Fr2AgTlI6 (space group Fm-3m), Cd_Tl defect, 1 in 4 / r2SCAN meta-GGA (remark: doubtful) / DOS near EF (about ±0.4 eV) 0.481 states/eV per atom
Hf6NO (space group R-3), neutral N vacancy, 32-atom cell / DFT (PBEsol) / DOS near EF (about ±0.4 eV) 0.548 states/eV per atom
NaCl-type InAs, S_As defect, 1 in 16 / MS-PBEl (remark: doubtful) / DOS near EF (about ±0.4 eV) 0.504 states/eV per atom
TiNbMo6 (space group Amm2), Ti_Mo^0 defect (site 1 of 4), 32-atom cell / DFT-LDA / DOS near EF (about ±0.4 eV) 0.723 states/eV per atom